Calculated properties

Mg3B4 [P63/mmc] by DFT (r2SCAN) -> bulk modulus 112 GPa
Ca4NiHf3O12 [P-1] by r2SCAN+U -> bulk modulus 172 GPa
Ca7Re8O32 [P-4] by DFT (r2SCAN) -> bulk modulus 69 GPa
Cu5Mo4O12 [C2/m] by DFT (r2SCAN) -> bulk modulus 130 GPa
fluorite-type cobalt disilicide [Fm-3m] by DFT-PBEsol -> bulk modulus 196 GPa; vs experiment: CoSi2 (Fm-3m): bulk modulus 158 GPa (298 K, 660 Å film on Si(100), from fitted C11 and C12, Brillouin scattering)
Sc5Te4Se4 [C2/m] by r2SCAN+rVV10 -> bulk modulus 39 GPa
TlAlO2 [R32] by DFT (r2SCAN) -> bulk modulus 82 GPa
ZrVN [P4/nmm] by DFT (r2SCAN) -> bulk modulus 233 GPa
YCuZn [Pnma] by DFT (r2SCAN) -> bulk modulus 81 GPa
BaCuBe12 [Fm-3c] by DFT (r2SCAN) -> bulk modulus 89 GPa
L12-ordered AgAu3 by DFT (r2SCAN) -> bulk modulus 140 GPa
La2CoCuGe2N2 [P-4m2] by DFT-PBEsol -> bulk modulus 134 GPa
Li5Ag3Be4F16·4H2O [P1] by DFT (r2SCAN) -> bulk modulus 25 GPa
gamma′-trinickel aluminide [Pm-3m] by DFT (r2SCAN) -> bulk modulus 203 GPa; vs experiment: bulk modulus 174.3 GPa (γ')
Ti2Nb3O7(PO4)3 [P2/c] by DFT (r2SCAN) -> bulk modulus 117 GPa
Ti5Pt2B8 [Immm] by DFT (r2SCAN) -> bulk modulus 246 GPa